First-principles data

At the ωB97X-D3(BJ) level, gaseous Zn(MeCp)2⁻ (doublet, rearranged, anion of: bis(methylcyclopentadienyl)zinc) shows a ZPE correction of 5.988 eV.